| compound | space group | functional | surface energy [J/m²] |
|---|---|---|---|
| Zr5Zn4 (101) | I4/mmm | r2SCAN meta-GGA | 1.9 |